Within SOGGA, Ag2InH5 (space group Cmcm, no. 63) (remark: doubtful: it includes the strain energy of another functional's geometry) is found to have a formation energy of 0.35 eV/atom.

Within GGA-PBEsol, NiSe2 (space group Pbca) (on the lattice of PdSe2) is found to have a mean distance to the nearest neighbour of 2.519 Å and a mean distance from the Ni site to its 6 nearest neighbours of 2.566 Å.